First-principles data

The (110) surface of zircon-type calcium chromate(VI) (5.2 Å thick) was studied in B3LYP (remark: doubtful), where its electron affinity equals 4.45 eV.

In the lab, AlN (wurtzite, P63mc) shows an electron affinity of 1.9 eV (298 K). Within PBE, the (112̄0) surface of w-aluminium nitride (6.3 Å thick) is found to have an electron affinity of 3.06 eV.

The (112̄0) surface of potassium lutetium tetrafluoride (R3̄m) (5.9 Å thick) was studied in PBEsol, where its electron affinity equals 2.03 eV.

The (010) surface of Au2O3 (Fdd2) (9.6 Å film) was studied in PBEsol, where its electron affinity equals 6.34 eV.

The (101̄0) surface of R8 germanium (9.4 Å layer with hydrogen surface passivation) was studied in r2SCAN, where its electron affinity equals 4.14 eV.

Within r2SCAN, the (112̄0) surface of sodium bismuth disulfide (R3̄m) (4.0 Å thick) is found to have an electron affinity of 2.39 eV.

The (100) surface of rutile GeO2 (P42/mnm) (8.9 Å film) was studied in HSE06, where its electron affinity equals 5.87 eV.

The (110) surface of zirconium(IV) silicate (F4̄3m) (11.7 Å thick) was studied in PBE, where its electron affinity equals 4.35 eV.

Measurements on LiNbO3 (R3c) find an electron affinity of 1.5 eV. Within vdW-DF-cx, the (112̄0) surface of ferroelectric lithium metaniobate (R3c) (5.1 Å thick) is found to have an electron affinity of 2.75 eV.

Within r2SCAN+D4, the (001) surface of Th2CeO6 (Immm) (17.5 Å film) is found to have an electron affinity of 2.64 eV.

Within PBEsol, the (010) surface of Sr₃As₄ (Fdd2) (13.3 Å thick) is found to have an electron affinity of 2.77 eV.

Within PBE, the (100) surface of SnRb₂O₂ (P2₁2₁2₁) (11.8 Å thick) is found to have an electron affinity of 1.04 eV.

Experiment gives CeO2 (Fm-3m) an electron affinity of 4 eV (from conduction band minimum versus vacuum). Within PBE, the (111) surface of ceria (ceric oxide) (9.3 Å thick) is found to have an electron affinity of 4.51 eV.

Within r2SCAN+D3(BJ), a sheet of InBr3 (C2/m) (1 layer) is found to have an electron affinity of 4.06 eV.

As measured, AgCl (Fm-3m) has an electron affinity of 3 eV. The (001) surface of rock-salt silver monochloride (10.9 Å thick) was studied in PBEsol, where its electron affinity equals 4.51 eV.

The (110) surface of In2TeS (Pmn21) (7.8 Å film) was studied in HSE06@PBE, where its electron affinity equals 4.47 eV.

Within r2SCAN+D3(BJ), a free-standing 2D crystal of beryllium dichloride (P3̄m1) (number of layers: 2) is found to have an electron affinity of 1.44 eV.

The (010) surface of In₃PAsSb (Cm) (8.9 Å thick) was studied in r2SCAN, where its electron affinity equals 3.83 eV.

A sheet of WMoSTe3 (C2/m) (2 layers) was studied in rVV10, where its electron affinity equals 4.27 eV.

Experimentally, SnO (P4/nmm) has an electron affinity of 3.8 eV (printed film about 4 nm thick, UPS). Within vdW-DF, a sheet of alpha-SnO (P4/nmm) (3 layers) is found to have an electron affinity of 2.83 eV.

A sheet of BiSb3Se2Te4 (Cm) (2 layers) was studied in PBE+D3, where its electron affinity equals 4.37 eV.

Within PBE, the (11-20) surface of InGaSb2 (P3m1) (8.9 Å film) is found to have an electron affinity of 3.60 eV.

Within HSE06, a free-standing 2D crystal of PtHfSSe₃ (Pm) (number of layers: 2) (remark: doubtful) is found to have an electron affinity of 4.63 eV.

A sheet of Mo2WSe3Te3 was studied in PBE (remark: doubtful), where its electron affinity equals 4.19 eV.